Task: estimate the PBEsol result for a $\mathrm{K_{La}}$ center (next to 3 As and 3 Se) in As$_{4}$La$_{8}$PSe$_{3}$ in R$\bar{3}$m, rhombohedral (on 1 of 16 sublattice sites).
Answer: N(E) within ~0.4 eV of E$_{F}$ 0.283 states/eV per atom

Task: estimate the LDA result for the (110) face of Cu$_{3}$SbTe$_{4}$ in Pmn2$_{1}$, orthorhombic (11.1 Å thick).
Answer: N(E) within ~0.2 eV of E$_{F}$ 0.585 states/eV per atom

Q: What does HSE06+D3 give for a 2D slab of Bi$_{3}$S$_{2}$SbTe$_{4}$ in Pm, monoclinic (2-layer slab)?
A: The cleavage energy is 0.3 J/m2.

Q: What does LDA give for Ag$_{2}$CdSe$_{2}$SiTe$_{2}$ in C2, monoclinic (remark: doubtful: it includes the strain energy of another functional's geometry)?
A: The E$_{form}$ is -0.1 eV per atom.